First-principles data

zirconium(IV) silicate (ZrSiO4) (I4_1/amd), Ru dopant on a Si site (Ru_Si) by HSE06 hybrid DFT → distance from the Ru atom to its nearest neighbour, O (charge +2) 1.72 Å, displacement of the Ru atom from the lattice site (charge +2) 0.22 Å, distance from the Ru atom to its nearest neighbour, O (charge +1) 1.76 Å, displacement of the Ru atom from the lattice site (charge +1) 0.02 Å, distance from the Ru atom to its nearest neighbour, O (charge 0) 1.82 Å, displacement of the Ru atom from the lattice site (charge 0) 0.00 Å
orthorhombic lead(II) zirconate, Ru dopant on a Zr site (Ru_Zr) by r2SCAN meta-GGA → distance from the Ru atom to its nearest neighbour, O (charge +4) 1.84 Å, displacement of the Ru atom from the lattice site (charge +4) 0.09 Å, distance from the Ru atom to its nearest neighbour, O (charge +3) 1.82 Å, displacement of the Ru atom from the lattice site (charge +3) 0.09 Å, distance from the Ru atom to its nearest neighbour, O (charge +2) 1.87 Å, displacement of the Ru atom from the lattice site (charge +2) 0.07 Å
cubic lanthanum sesquioxide, Ru interstitial (Ru_i) by HSE06 hybrid DFT → distance from the Ru atom to its nearest neighbour, O (charge +5) 1.96 Å, distance from the Ru atom to its nearest neighbour, O (charge +4) 1.95 Å, distance from the Ru atom to its nearest neighbour, O (charge +3) 2.11 Å, distance from the Ru atom to its nearest neighbour, O (charge +2) 2.20 Å, distance from the Ru atom to its nearest neighbour, O (charge +1) 2.23 Å, distance from the Ru atom to its nearest neighbour, O (charge 0) 2.13 Å
cubic Sc2O3 (Ia-3), Ru on Sc's site, on the 8a site with 6 O neighbours at a mean 2.12 Å by DD-RSH-CAM → distance from the Ru atom to its nearest neighbour, O (charge -3) 2.16 Å, displacement of the Ru atom from the lattice site (charge -3) 0.76 Å, distance from the Ru atom to its nearest neighbour, O (charge -4) 2.03 Å, displacement of the Ru atom from the lattice site (charge -4) 1.18 Å, distance from the Ru atom to its nearest neighbour, O (charge -5) 2.07 Å, displacement of the Ru atom from the lattice site (charge -5) 1.22 Å
ordered Mg0.5Zn0.5O (Pmc2_1), Ru dopant on a Zn site (Ru_Zn), an ordered alloy by r2SCAN meta-GGA (remark: this charge state isn't settled) → distance from the Ru atom to its nearest neighbour, O (charge +1) 2.01 Å, displacement of the Ru atom from the lattice site (charge +1) 0.35 Å